Simulation summary

Calculations on Ba1 O9 Sr2 Zr3 [P4/mmm] with mBEEF (remark: doubtful) yield a hole conductivity effective mass (directional harmonic mean) of 1.397 m0.
Calculations on O3 Si1 Zn1 [C2/m] with PBEsol (remark: doubtful) yield a hole conductivity effective mass (directional harmonic mean) of 1.183 m0.
Calculations on Ag2 Be1 Ge1 Se4 [I-42m] with HISS yield a hole conductivity effective mass (directional harmonic mean) of 0.329 m0.
With PBEsol, we obtain for Cd3 Mg2 Se6 Zn1 [C222] a hole conductivity effective mass (directional harmonic mean) of 0.280 m0, an isotropic shear modulus μ (Hill approximation) of 16.71 GPa, an isotropic Young's modulus in the Voigt–Reuss–Hill (VRH) scheme of 45.30 GPa, a ν (Hill average) of 0.355 and a polycrystalline longitudinal sound velocity of 3.919 km s⁻¹.
With PBEsol, we obtain for Cl6 Mg1 Tl1 Y1 [P312] a hole conductivity effective mass (directional harmonic mean) of 0.794 m0, an isotropic shear modulus μ (Hill approximation) of 7.52 GPa, an isotropic Young's modulus in the Voigt–Reuss–Hill (VRH) scheme of 19.92 GPa, a C11 of 39.71 GPa and a C12 of 20.74 GPa.
With PBEsol, we obtain for ordered Cd₀.₂₅Zn₀.₇₅S₀.₅Te₀.₅ [Pm] a hole conductivity effective mass (directional harmonic mean) of 0.199 m0, an isotropic shear modulus μ (Hill approximation) of 23.70 GPa, an isotropic Young's modulus in the Voigt–Reuss–Hill (VRH) scheme of 62.50 GPa, a ν (Hill average) of 0.318 and a polycrystalline longitudinal sound velocity of 4.112 km s⁻¹.
With TM, we obtain for Br6 Ru1 Zr1 [P31m] (remark: doubtful) a hole conductivity effective mass (directional harmonic mean) of 7.416 m0.
With r2SCAN, we obtain for In2 S3 Se1 Zn1 [Cm] a hole conductivity effective mass (directional harmonic mean) of 0.459 m0.
With LAK, we obtain for Ag1 H6 Rh1 Tl2 [P-3m1] a hole conductivity effective mass (directional harmonic mean) of 1.266 m0.
With PBEsol, we obtain for Ag2CuPS4 [I-4] a hole conductivity effective mass (directional harmonic mean) of 0.808 m0, an isotropic shear modulus μ (Hill approximation) of 16.00 GPa, an isotropic Young's modulus in the Voigt–Reuss–Hill (VRH) scheme of 44.85 GPa, a C11 of 97.83 GPa and a C12 of 71.11 GPa.
Calculations on ordered Mg₀.₂Zn₀.₈Se [I-4] with LDA yield a hole conductivity effective mass (directional harmonic mean) of 0.270 m0, an isotropic shear modulus μ (Hill approximation) of 23.58 GPa, an isotropic Young's modulus in the Voigt–Reuss–Hill (VRH) scheme of 63.76 GPa, a C11 of 97.08 GPa and a C12 of 55.54 GPa.
Calculations on HInSe2 [R3m] with PBEsol yield a hole conductivity effective mass (directional harmonic mean) of 0.746 m0, a C11 of 60.63 GPa, a C12 of 30.68 GPa, a C13 of 11.64 GPa and a C33 of 49.49 GPa.
Calculations on MgCd2Zn2Se5 [R3m] with r2SCAN yield a hole conductivity effective mass (directional harmonic mean) of 0.373 m0.
With optB86b-vdW, we obtain for H6 Mg2 Sr1 [P4/mmm] a hole conductivity effective mass (directional harmonic mean) of 0.617 m0, an isotropic shear modulus μ (Hill approximation) of 24.37 GPa, an isotropic Young's modulus in the Voigt–Reuss–Hill (VRH) scheme of 61.61 GPa, a C11 of 84.16 GPa and a C12 of 9.76 GPa.
With r2SCAN, we obtain for Hg1 Mg2 S1 Se2 [P3m1] a hole conductivity effective mass (directional harmonic mean) of 0.314 m0.
With MS-PBEl, we obtain for ordered Na₀.₅Li₀.₅CsS [C2/m] (remark: doubtful) a hole conductivity effective mass (directional harmonic mean) of 1.490 m0.
Calculations on ordered Rb₀.₅Na₀.₅LiS [P4mm] with WC yield a hole conductivity effective mass (directional harmonic mean) of 1.083 m0.
With PBEsol, we obtain for Na2TlPSe4 [I-42m] (remark: doubtful) a hole conductivity effective mass (directional harmonic mean) of 1.018 m0.
With PBEsol, we obtain for ordered Mg₂NBr₀.₅I₀.₅ [R-3m] a hole conductivity effective mass (directional harmonic mean) of 0.336 m0, an isotropic shear modulus μ (Hill approximation) of 48.20 GPa, an isotropic Young's modulus in the Voigt–Reuss–Hill (VRH) scheme of 119.4 GPa, a C11 of 189.7 GPa and a C12 of 44.42 GPa.
With HSE06, we obtain for Bi1 F1 O3 S1 [P2₁/m] (remark: doubtful) a hole conductivity effective mass (directional harmonic mean) of 1.356 m0.
With r²SCAN+rVV10, we obtain for YPO2S [P3m1] (remark: doubtful) a hole conductivity effective mass (directional harmonic mean) of 1.381 m0.
With PBEsol, we obtain for ordered ZrPtSn₀.₅Si₀.₅ [R3m] a hole conductivity effective mass (directional harmonic mean) of 0.512 m0, an isotropic shear modulus μ (Hill approximation) of 67.85 GPa, an isotropic Young's modulus in the Voigt–Reuss–Hill (VRH) scheme of 178.0 GPa, a C11 of 252.4 GPa and a C12 of 113.2 GPa.
Calculations on Ba1 S3 Sr2 [Immm] with r2SCAN yield a hole conductivity effective mass (directional harmonic mean) of 0.811 m0.
Calculations on ordered CdPbS₁.₅Te₀.₅ [R3m] with r2SCAN yield a hole conductivity effective mass (directional harmonic mean) of 0.385 m0.
Calculations on As1 Cd1 Li1 [P6₃mc] with TASK yield a hole conductivity effective mass (directional harmonic mean) of 0.190 m0.
With HSE06+D3(BJ), we obtain for Al4 H4 S1 Se3 [P1] (remark: doubtful) a hole conductivity effective mass (directional harmonic mean) of 2.303 m0.
With r²SCAN+D3(BJ), we obtain for Bi1 F5 N2 [Immm] (remark: doubtful) a hole conductivity effective mass (directional harmonic mean) of 6.733 m0.
Calculations on Cd3Zn2Se4Te [Cm] with r2SCAN yield a hole conductivity effective mass (directional harmonic mean) of 0.258 m0 and a highest Γ-point phonon frequency of the simulation cell of 210.9 cm⁻¹.
With r²SCAN+rVV10, we obtain for Pb5SeTe4 [R3m] a hole conductivity effective mass (directional harmonic mean) of 0.492 m0.
Calculations on Ag2 Ge1 S2 Se2 Zn1 [Fmm2] with HSE06 (remark: doubtful) yield a hole conductivity effective mass (directional harmonic mean) of 0.361 m0.
With r2SCAN, we obtain for RaSrSTe [R3m] a hole conductivity effective mass (directional harmonic mean) of 0.533 m0.
With LDA, we obtain for Ir1 Sb1 Zr1 [F-43m] a hole conductivity effective mass (directional harmonic mean) of 0.367 m0, an isotropic shear modulus μ (Hill approximation) of 77.27 GPa, an isotropic Young's modulus in the Voigt–Reuss–Hill (VRH) scheme of 201.8 GPa, a C11 of 269.9 GPa and a C12 of 125.2 GPa.